Q: What does SOGGA give for a neutral Pd vacancy in Ba2Pd6GaAs [R-3m] (30-atom cell, from the pure elements) (remark: doubtful: it includes the strain energy of another functional's geometry)?
A: The E_form is 1.10 eV.

Task: estimate the DFT-r2SCAN result for the neutral Mg vacancy in monoclinic MgAu2O4 [C2/c] (28-site supercell, all Δμ = 0 relative to the elemental phases).
Answer: E_form 8.64 eV

Task: estimate the DFT-HSE06 result for the (110) surface of Y3Ru2Au [P4/mmm] (4.8 Å film) (remark: doubtful: it includes the strain energy of another functional's geometry).
Answer: γ_surf 1.31 J/m2

Task: estimate the DFT-r2SCAN result for a neutral Ru vacancy in ThCr2Si2-type BaRu2As2 [I4/mmm] (25-atom cell).
Answer: average outward relaxation of the first-neighbor shell around the defect -0.108 Å and maximum atomic displacement in the host lattice 0.117 Å

Task: estimate the DFT-r2SCAN result for orthorhombic Hf4Mn3Ir [Pmmm].
Answer: DOS near EF (about ±0.4 eV) 0.757 states/eV per atom, spin polarisation near the Fermi level -69.00 % and largest atomic spin magnetic moment 0.961 μ_B

Q: What does LDA (VWN) give for hexagonal BaAg2Ga3 [P6/mmm]?
A: The theoretical electronic band gap is 0.00 eV.

Task: estimate the DFT-r2SCAN result for the monoclinic Li2BrI (010) surface [Cm] (10.8 Å slab).
Answer: theoretical smallest direct gap 5.143 eV

Q: What does DFT-PBEsol give for Ga at the Pt position in tetragonal Rb3PtH5 [P4/mbm] (1/4 substitution) (remark: doubtful: the moment doesn't fit the electron count, so bands are partly filled on this k-mesh)?
A: The total spin moment ms of the cell is 0.852 μ_B and the largest atomic spin magnetic moment is 0.017 μ_B.